Simulation summary

Formula, Symmetry, Functional, Remark, Density of states within about 0.4 eV of the Fermi level [states/eV per atom]
rhombohedral RuCo₂NiSi₈, R3m, DFT (PBEsol), -, 0.317
monoclinic Hf₃ZrTi₄Si₈, Pm, DFT (PBEsol), "doubtful: the average over energy may be far from the value at the Fermi level itself, and can even change the other way", 0.364